First-principles data

| Crystal | Space group | Case | Theory | Remark | Result |
|---|---|---|---|---|---|
| (001)-oriented anatase TiO2 after surface hydroxylation (4.7 × 10¹⁴ terminal OH groups/cm²) | - | surface O atom (bonded to Ti, and to Ti of the adsorbate; 0.4 Å above the adsorbate-free surface's top heavy atom) beside the adsorbed product of the step O-TiBr3* + H2O → O-TiBr2(OH)* + HBr (earlier: TiBr4 binds at O-H and loses Br as HBr), adsorbed at an areal density of 0.78/nm² | r2SCAN+rVV10 | the real surface's full reconstruction is left out; the product may have lower forms | bond length d(O-Ti) 1.85 Å; O–Ti bond length to the adsorbate 1.80 Å |
| Cl-modified Si(100) (10.2 Cl nm⁻² added to the bare p(2×2) buckled-dimer reconstruction) | - | one impact of a neutral 35 eV Ar atom, θ = 0°, impact point 0.1 Å from the uppermost Si atom, impact parameter 1.85 Å to an Cl at +1.0 Å and 0.10 Å to an Si at 0 Å relative to the top, Ts = 0 K, at the instant of maximum projectile force | RPBE on r2SCAN geometries | not checked against measurements; one trajectory, not a mean | relative potential energy (reference: substrate at rest, projectile far from the surface) 21.05 eV |
| zinc-blende BP | F-43m | Ga on B's site, neutral | HSE06 (partly with r2SCAN force constants) + T-matrix | not checked against measurements | f_res,min from the phonon scattering phase shifts, sharp or broad resonance 4.8 THz |
| formation of AsH2Br and AlBr(OH)2(H2O) from Br2 and Al(OH)2(AsH2)(H2O) in aqueous solution | - | un-ionized molecules at 1 M in pure water, without explicit solvation | DLPNO-CCSD(T)/CBS//B3LYP-D4 plus ωB97M-V/SMD solvation | checked against only a few measurements | ΔG_rxn at 25 °C -263.1 kJ mol⁻¹ |
| amorphous In-Zn oxide (In:Zn = 2:1) | - | In atom (with a share of the trapped electrons; neighbours O at 2.09, 2.20, 2.20 and 2.46 Å; nearest metal In at 3.13 Å; 1.71 Å from the defect) at an O vacancy (charge 0; the missing O was bonded to 3 In and 1 Zn; nearest metals In at 1.7 Å, In at 2.2 Å, Zn at 2.3 Å, In at 2.7 Å and Zn at 3.4 Å) | LAK on r2SCAN geometries | such values missed their lab check, which had only other elements; a learned potential made the glass; it may ionize in a larger cell | C_Q(¹¹⁵In) -255 MHz; EFG asymmetry parameter η 0.32 |
| cubic nickel disilicide | Fm-3m, no. 225 | He_i, most favorable position, He surrounded by 8 Si and 6 Ni atoms | r²SCAN | - | QTAIM atomic charge q(He) -0.11 e; He Bader volume 4.2 Å^3 |
| TS of H3O⁺-assisted aqueous acid hydrolysis of the Sc–O bond in the Sc(OH)F(H2O)–OSc(OH)2(H2O) cluster model of Sc2O3 | - | 3 further explicit waters, etchant at 1 mol/L, hydrolysis; at this point: Sc-O breaks | B3LYP-D4/C-PCM | - | absolute value of the imaginary frequency 84 cm⁻¹ |
| W(CO)6(g) + 3 H2O2(g) → W(s) + 6 CO2(g) + 3 H2(g) | - | - | r2SCAN+rVV10//rev-vdW-DF2 | this method missed its lab check, putting depositions too far uphill | electronic energy of reaction -10.28 eV; reaction Gibbs energy at 200 °C with all gaseous species at partial pressures of 1 bar -13.36 eV; reaction Gibbs energy at 300 °C with all gaseous species at partial pressures of 1 bar -13.88 eV; reaction Gibbs energy at 400 °C with all gaseous species at partial pressures of 1 bar -14.41 eV |
| amorphous W54N36O10 | - | melt-quenched | r2SCAN on PBEsol geometries | a learned potential made the glass | W share of the Fermi-level PDOS (approx.) 90 %; N share of the Fermi-level PDOS (approx.) 8 %; O share of the Fermi-level PDOS (approx.) 2 % |
| amorphous In-Ga-Zn oxide (In:Ga:Zn = 2:1:2) | - | O atom (of a hydroxyl; neighbours Zn at 2.04 Å (which has 5 O), Zn at 2.08 Å (4 O), In at 2.26 Å (5 O); H at 0.989 Å; 0.99 Å from the defect) at interstitial H (charge -1; as a hydroxyl; nearest metals Zn at 2.4 Å, Zn at 2.5 Å, In at 2.7 Å, In at 2.9 Å and In at 3.0 Å) | r2SCAN ΔSCF | a learned potential made the glass; it may ionize in a larger cell; metals trap two of the electrons, and in HSE06 such forms are almost never as stable as charge +1; includes a lasting rearrangement of the glass; without the cell's charged background, about 0.2 eV higher per unit of positive charge | XPS chemical shift ΔEb of the O 1s level relative to its mean in the defect-free film 0.60 eV |
| subsurface interstitial Cl under the Ru(10-11) surface | - | 1.5 Cl atoms/nm², most stable site 2.15 to 4.3 Å deep | rev-vdW-DF2 | metastable, as a structure with a displaced host atom lies over 1 eV lower | lowest of three vibrational eigenfrequencies with only the Cl atom free to move 347 cm⁻¹; intermediate frequency among the three frozen-host vibrational modes of the chlorine atom 419 cm⁻¹; frequency ν of the stiffest of the three localized Cl modes with the host held fixed 441 cm⁻¹ |
| decomposition of surface-bound N2O to surface-bound NO and N on Mo(110) with 10.7 coadsorbed CO per nm² | - | surface cell area 1.12 nm² | RPBE//rev-vdW-DF2 | the barrier may be too high, as the path starts above the reactants' lowest state | transition-state energy relative to the separately adsorbed products 1.49 eV |
| monoclinic HfO2(001) on amorphous SiO2 | - | O atom (bonded to 4 Hf at 2.09 to 2.26 Å; 2.1 Å from the defect's centre; 5.2 Å into the monoclinic HfO2 from the interface) at interstitial H (charge -1; 4.5 Å into the monoclinic HfO2 from the interface) in a stack | PBEsol ΔSCF on HSE06 geometries | atoms' shifts narrowly missed their lab check; one small model of the interface | defect-induced shift in the O 1s binding energy of the same atom -0.55 eV; initial-state contribution to the O 1s core-level shift relative to the same atom without the defect -0.51 eV; O 1s chemical shift due to final-state effects, relative to the same atom in the defect-free system -0.04 eV |
| substitutional tantalum on an ruthenium site in a-Ru46W28N26 | - | averaged over the different sites | r²SCAN | not checked against measurements; a learned potential made the glass; only 1 site gave a value; sites were chosen for an easy hop of the host's atom | vacancy binding energy, Eb, with a neighbouring Ru vacancy (positive if attractive) 0.25 eV; vacancy-hop activation energy relative to Ru self-diffusion (migration barrier difference minus binding energy) -1.07 eV |
| amorphous Sc2O3 | - | one Ne atom, at one cell's bottleneck, in a ring of 5 Sc and 5 O atoms, centred 1.52 Å from the nearest atom of the undisturbed glass, closest contact Ne to Sc 2.18 Å | transition-state theory on r2SCAN+rVV10 | not checked against measurements; a learned potential made the glass; bonds of the glass change; one of the path's saddles is unconfirmed, so the barrier may be too low; a lower path may be missing; uncertain by an order of magnitude or more; a real film may be far more permeable | cell-specific log10 permeability (mol/(m s Pa), dilute gas, T = 25 °C) -59.2; cell-specific log10 permeability (mol/(m s Pa), dilute gas, T = 200 °C) -42.5; cell-specific log10 permeability (mol/(m s Pa), dilute gas, T = 400 °C) -34.1 |
| HfO2/SiO2 (IL)/Si(001) | - | Si atom (bonded to 1 O at 1.61 Å and 3 Si at 2.32 to 2.33 Å; bonded to the added O; 5.6 Å into the Si from the Si/SiO2 interface at the channel's upper face) at interstitial O (charge 0; 6.5 Å into the Si from the Si/SiO2 interface at the channel's upper face) in a stack | HSE06 ΔSCF | atoms' shifts narrowly missed their lab check; one small model of the interface; the frozen core made Si's shifts 12% too large in test molecules | Si 2p core-level shift relative to the mean binding energy inside defect-free Si 0.55 eV |